LDA predicts that Sc2CAs [P63/mmc] has a density of states within about 0.2 eV of the Fermi energy of 0.252 states/eV per atom.
r2SCAN+SOC predicts that ZrNb₃C₂N₂ [P3m1] has a density of states within about 0.2 eV of the Fermi energy of 0.583 states/eV per atom.
WC predicts that La₂C [P4/mmm] has a density of states within about 0.2 eV of the Fermi energy of 0.841 states/eV per atom and an average Fermi velocity of 3.725 10⁵ m/s.
r²SCAN gives HfZrSnTe₆ [P312] a density of states within about 0.2 eV of the Fermi energy of 0.480 states/eV per atom.
r²SCAN gives GdPt₅Al₂ [I4/mmm] a density of states within about 0.2 eV of the Fermi energy of 0.218 states/eV per atom, a spin polarisation in the vicinity of the Fermi level of -5.15 %, a Hill shear modulus of 68.41 GPa, a Young's modulus E in the Hill approximation of 182.9 GPa, an elastic constant C11 of 266.8 GPa and an elastic constant C12 of 148.2 GPa.
HISS predicts that Sr₂Pd₃ [Immm] has a density of states within about 0.2 eV of the Fermi energy of 0.275 states/eV per atom.
PBEsol+SOC predicts that Ni₇Zn [Fm3̄m] has a density of states within about 0.2 eV of the Fermi energy of 1.267 states/eV per atom, a largest local magnetic moment (spin contribution) of 0.472 Bohr magnetons and a maximum absolute local orbital moment of 0.039 Bohr magnetons.
optB86b-vdW gives ordered InAs₀.₄Sb₀.₆ [R3m] a density of states within about 0.2 eV of the Fermi energy of 0.050 states/eV per atom.
r²SCAN gives ZnCu₂SnTe₃Se [Cm] a density of states within about 0.2 eV of the Fermi energy of 0.053 states/eV per atom.
LDA predicts that HfMoSi [Fmmm] has a density of states within about 0.2 eV of the Fermi energy of 0.734 states/eV per atom.
r2SCAN+rVV10 gives AgRh₄Ti₅ [P4/mmm] a density of states within about 0.2 eV of the Fermi energy of 1.110 states/eV per atom.
r²SCAN predicts that Hf₃Ni [P4/mmm] has a density of states within about 0.2 eV of the Fermi energy of 0.991 states/eV per atom, an average Fermi velocity of 2.875 10⁵ m/s, an unscreened plasma energy averaged over polarisation directions of 3.958 eV, an in-plane Drude plasma frequency of 4.050 eV, an unscreened plasma frequency along c of 3.768 eV and a (ρλ)_avg over directions of 11.35 10⁻¹⁶ Ω m².